[r2SCAN0] Mg3Al2N4 in #15, under uniaxial strain of +2.4% in the [100] direction, other dimensions fixed: calculated direct band gap = 5.124 eV
[LDA] lithium zinc thiophosphate in #82: calculated direct band gap = 2.922 eV
[PBE0] wurtzite gallium arsenide in #186: calculated direct band gap = 1.337 eV; vs lab value: GaAs (F-43m): band gap = 1.43 eV (bulk)
[HSE06@PBE] lithium molybdate in #227: calculated direct band gap = 5.824 eV
[GFN1-xTB (tight binding)] 15R-silicon carbide: calculated direct band gap = 3.112 eV; vs lab value: SiC (cubic, F-43m): smallest direct gap = 6.0 eV (300 K)
[HSE06@PBE] zinc chloride in #166, pressurized to 1 GPa: calculated direct band gap = 5.776 eV
[PBEsol] RbInClBr in #99: calculated direct band gap = 2.740 eV
[PBEsol] MoSSe, 2D form, in-plane strain: +2%, biaxial: calculated direct band gap = 1.477 eV